First-principles data

Crystal	Case	Method	Remark	Result
As on Si's site with added H near the interface of SiO2 on Si0.75Ge0.25(001) strained to Si	3.5 angstroms inside the Si0.75Ge0.25 from interface 1	TASK	one site in one model; one charge is only metastable; the passivant doesn't stay bonded at the defect; its depth differs with its charge; the same calculation in HSE06 missed its lab check	ε(+1/0) − E_VBM, Si0.75Ge0.25 -0.37 eV
Ti_Si + H near the HfO2/SiO2/Si0.75Ge0.25(001) interface, Si0.75Ge0.25 pseudomorphically strained to Si	3.2 Å inside Si0.75Ge0.25 from interface 1, the top Si0.75Ge0.25 (001) surface capped by SiO2	DFT-r2SCAN	one site in one model; the passivant doesn't stay bonded at the defect; includes a wider rearrangement of the stack; not checked against measurements	ε(+1/0) − E_VBM, Si0.75Ge0.25 0.19 eV; ε(+1/-1) − E_VBM, Si0.75Ge0.25 0.18 eV; ε(0/-1) − E_VBM, Si0.75Ge0.25 0.17 eV